A surface Ni atom (bonded to 4 Si, and to Br of the adsorbate; 0.2 Å above the adsorbate-free surface's top heavy atom) beside intact adsorbed SiBr4 on NiSi(010) (clean surface, Pnma indexing, b = shortest axis) (coverage 0.89 per nm²) was studied in r2SCAN ΔSCF on r2SCAN+rVV10 geometries (remark: its lab check passed, but had no case like this; the thin slab distorts; the surface is metastable, as it has a lower form; its calibration, in a metal, may not carry over; at best metastable, as a reacted form is lower), where its Ni 2p3/2 XPS peak position on a Fermi-referenced binding-energy scale calibrated with one measured line equals 852.90 eV.
A surface Ni atom (bonded to 6 Al and 4 Ni, and to Al of the adsorbate; 0.2 Å below the adsorbate-free surface's top heavy atom) beside intact adsorbed AlMe2Cl on clean (110) surface of NiAl (coverage 1.08 per nm²) was studied in r2SCAN ΔSCF on r2SCAN+rVV10 geometries (remark: its lab check passed, but had no case like this), where its Ni 2p3/2 XPS peak position on a Fermi-referenced binding-energy scale calibrated with one measured line equals 853.00 eV, its Ni 2p3/2 CLS relative to the substrate component equals 0.12 eV, its ΔBE_initial(Ni 2p3/2) vs. substrate peak equals 0.09 eV and its Ni 2p3/2 XPS shift due to final-state effects, measured from the substrate's own peak equals 0.03 eV.